Simulation summary

Rb2TlAuS2 [Cc]; r2SCAN+rVV10; magnetization M: 0.00 Bohr magnetons per atom
hexagonal BeCd₃S₄ [P6₃mc, hexagonal]; r2SCAN+rVV10; magnetization M: 0.00 Bohr magnetons per atom
SrIrO3 [R-3c]; DFT-r2SCAN; magnetization M: 0.20 Bohr magnetons per atom
AgCuB2S4 [I-4]; DFT-PBE; magnetization M: 0.00 Bohr magnetons per atom
monoclinic SnCoLa₂O₆ [P2₁/c, monoclinic]; DFT-PBE; magnetization M: 0.00 Bohr magnetons per atom
hexagonal AsTeCl [P6₃mc, hexagonal]; r2SCAN+D4; magnetization M: 0.00 Bohr magnetons per atom
monoclinic Hf₂CN₄ [C2/m, monoclinic]; r2SCAN+rVV10; magnetization M: 0.00 Bohr magnetons per atom
rhombohedral Mn₂K₃P₂F [R-3m, rhombohedral]; DFT-r2SCAN; magnetization M: 0.00 Bohr magnetons per atom
orthorhombic CrRb₂Cl₄ [Cmce, orthorhombic]; r2SCAN+rVV10 (remark: the magnetic order is undecided); magnetization M: 0.57 Bohr magnetons per atom
trigonal Zr₅O [P-3, trigonal]; DFT-r2SCAN; magnetization M: 0.00 Bohr magnetons per atom
alpha-AgF₂ [Pbca, orthorhombic]; r2SCAN+rVV10; magnetization M: 0.00 Bohr magnetons per atom
hexagonal Mo₃P₄ [P-6m2, hexagonal]; DFT-r2SCAN; magnetization M: 0.00 Bohr magnetons per atom
tetragonal Pd₂KGe₂ [I4/mmm, tetragonal]; DFT-r2SCAN; magnetization M: 0.00 Bohr magnetons per atom
trigonal AlSeCl₇ [P3, trigonal]; r2SCAN+rVV10; magnetization M: 0.00 Bohr magnetons per atom
rhombohedral ordered Mg₃W₀.₅Mo₀.₅O₆ [R-3, rhombohedral]; DFT-r2SCAN; magnetization M: 0.00 Bohr magnetons per atom
cubic Mn₂Cs₃O₅ [I2₁3, cubic]; r2SCAN+U; magnetization M: 0.70 Bohr magnetons per atom
tetragonal LaAgOS [P4/nmm, tetragonal]; DFT-HSE06; magnetization M: 0.00 Bohr magnetons per atom
rhombohedral Ca₂Na₂NCl₃ [R-3m, rhombohedral]; DFT-r2SCAN; magnetization M: 0.00 Bohr magnetons per atom
Na4Cu3Cr6Se12 [P2/m]; r2SCAN+rVV10; magnetization M: 0.76 Bohr magnetons per atom
monoclinic PdGeTeO₆ [C2, monoclinic]; DFT-r2SCAN; magnetization M: 0.00 Bohr magnetons per atom
cubic MnCs₂I₆ [Fm-3m, cubic]; r2SCAN+U+rVV10; magnetization M: 0.34 Bohr magnetons per atom
rhombohedral EuLiS₂ [R-3m, rhombohedral]; DFT-r2SCAN; magnetization M: 1.50 Bohr magnetons per atom
hexagonal Fe₂Mn₃Y [P6/mmm, hexagonal]; DFT-r2SCAN; magnetization M: 1.36 Bohr magnetons per atom
hexagonal Os₉Ce₂B₆ [P6/mmm, hexagonal]; DFT-PBE; magnetization M: 0.00 Bohr magnetons per atom
trigonal GaBiTe₂Se [P3m1, trigonal]; HSE06+D3; magnetization M: 0.00 Bohr magnetons per atom
orthorhombic CuIr₂Gd₂Si₃ [Amm2, orthorhombic]; DFT-r2SCAN (remark: the magnetic order is undecided); magnetization M: 0.00 Bohr magnetons per atom
rhombohedral Fe₃Mg₃O₈ [R-3m, rhombohedral]; r2SCAN+U (remark: the magnetic order is undecided); magnetization M: 0.43 Bohr magnetons per atom
hexagonal Li₂Na [P6₃/mmc, hexagonal]; DFT-r2SCAN; magnetization M: 0.00 Bohr magnetons per atom
cubic YKCs₂Cl₆ [Fm-3m, cubic]; DFT-r2SCAN; magnetization M: 0.00 Bohr magnetons per atom
triclinic NbKB₂O₆ [P1, triclinic]; r2SCAN+rVV10; magnetization M: 0.00 Bohr magnetons per atom
hexagonal PtYP [P6₃/mmc, hexagonal]; DFT-PBE; magnetization M: 0.00 Bohr magnetons per atom
BiInO3 [R3c]; r2SCANh; magnetization M: 0.00 Bohr magnetons per atom